{"compound": "Pd3PtZn2", "space_group": "P4/mmm", "method": "HSE06", "atomic volume [Å3/atom]": 14.4}
{"compound": "Hf6CN5", "space_group": "Cmmm", "system": "(010) face, t_film = 6.8 Å", "method": "PBEsol", "surface energy per unit area [J m-2]": 1.55}
{"compound": "ScBi2AlO6", "space_group": "P21/c", "system": "Si substituting for Bi, 1 in 8", "method": "HSE06", "remark": "doubtful: it includes the strain energy of another functional's geometry", "substitutional energy [eV]": -2.77}
{"compound": "TiSiSb", "system": "(100)-cut slab, ~9 Å thick, indexed on the ordered crystal's axes, outermost Ti replaced by V", "method": "HSE06", "calculated band-gap energy [eV]": 0.00}
{"compound": "Al6P5Sb", "space_group": "C2", "system": "Ge atom occupying a Sb lattice site (GeSb), 1 in every 4 substituted", "method": "PBEsol", "remark": "doubtful", "substitutional energy [eV]": 1.01}
{"compound": "IrAsTe", "space_group": "P213", "system": "neutral As monovacancy (VAs), 48 atoms per supercell, pure elements as reference", "method": "BEEF-vdW", "remark": "doubtful: it includes the strain energy of another functional's geometry", "formation enthalpy [eV]": 3.28}
{"compound": "Sc4S3", "space_group": "Cmmm", "system": "Se atom occupying a S lattice site (SeS) (site 1 of 2), 1 in every 12 substituted", "method": "PET-OMAD-S (machine-learned potential)", "substitutional energy [eV]": 0.79}
{"compound": "cubic perovskite KVF3", "method": "r2SCAN", "remark": "not the ground state", "largest on-site spin moment [μ_B]": 2.417}
{"compound": "Y2Au2Pb", "space_group": "P42/mnm", "system": "(100) face, t_film = 11.9 Å", "method": "PBEsol", "density of states within about 0.4 eV of the Fermi energy [states/eV per atom]": 0.610}
{"compound": "Lu4S5O3", "space_group": "Cm", "method": "LDA", "remark": "doubtful", "effective mass of electrons [m₀]": 1.01}
{"compound": "Y4ScAs5", "space_group": "I4/m", "system": "Ca atom occupying a Sc lattice site (CaSc), 1 in every 4 substituted", "method": "r2SCAN", "density of states within about 0.4 eV of the Fermi energy [states/eV per atom]": 0.131}
{"compound": "La2LuScO6", "space_group": "P3m1", "system": "(11-20) surface, 3.7 Å film", "method": "SOGGA", "EA [eV]": 1.26}
{"compound": "Nb6IrSn", "space_group": "Pm-3", "system": "Sb substituting for Sn, 1 in 4", "method": "r2SCAN", "substitutional energy [eV]": -0.13}
{"compound": "RbLiCrO4", "space_group": "P31c", "system": "F atom occupying an O lattice site (FO) (5-fold site), 1 in every 24 substituted", "method": "SCAN+rVV10", "net spin magnetic moment per cell [μ_B]": 1, "largest on-site spin moment [μ_B]": 0.933}
{"compound": "chalcopyrite CuBS2", "system": "Ni atom occupying a B lattice site (NiB), 1 in every 10 substituted", "method": "r2SCAN+rVV10", "substitutional energy [eV]": 0.47}
{"compound": "VMn2Se3", "space_group": "Pm", "system": "neutral Se vacancy (next to 3 Mn and 1 V), 24-atom cell", "method": "rVV10", "mean radial shift ⟨Δr⟩ of the defect's first neighbours (negative if inward) [Å]": -0.132, "maximum host-atom displacement [Å]": 0.369}
{"compound": "SbS", "space_group": "P-3m1", "system": "neutral Sb on the S site (SbS) (site 3 of 3), 36-atom host supercell", "method": "rev-vdW-DF2", "remark": "doubtful", "net spin magnetic moment per cell [μ_B]": 0.382, "largest on-site spin moment [μ_B]": 0.022}
{"compound": "Ru2GeSi", "space_group": "P21", "system": "(001) face, t_film = 9.5 Å", "method": "optB88-vdW", "workfunction [eV]": 4.84}
{"compound": "Rh2O3(II)-type Fe2O3", "system": "Si atom occupying an O lattice site (SiO) (site 1 of 2), 1 in every 24 substituted", "method": "PBEsol", "remark": "doubtful", "substitutional energy [eV]": 2.86}
{"compound": "Ag2CdSnS4", "space_group": "Pmn21", "system": "Li substituting for Ag, 1 in 8", "method": "r2SCAN", "a [Å]": 8.045, "cell length b [Å]": 7.190, "c [Å]": 6.746, "mean dopant–neighbour distance over the 4 closest atoms [Å]": 2.462, "relative variation of the volume per atom [%]": -0.827}
{"compound": "TiCu2Al", "space_group": "Fm-3m", "system": "Ga atom occupying an Al lattice site (GaAl), 1 in every 8 substituted", "method": "HSE06", "density of states within about 0.4 eV of the Fermi energy [states/eV per atom]": 0.332}
{"compound": "cubic RbMgCl3", "system": "neutral Mg self-interstitial (Mg_{i}), 40-atom host supercell", "method": "HSE06", "calculated largest gap near EF [eV]": 4.309, "calculated gap between the highest occupied and lowest unoccupied levels [eV]": 1.097}
{"compound": "MgCuAs", "system": "(11-20) film, about 8 Å thick (on the ordered crystal's own axes)", "method": "r2SCAN", "calculated smallest valence-to-conduction band gap at the same k-point [eV]": 0.465}
{"compound": "Sc2CoAl4Ge2", "space_group": "I4/mmm", "system": "(100) face, t_film = 8.0 Å", "method": "r2SCAN", "density of states within about 0.2 eV of the Fermi energy [states/eV per atom]": 0.583}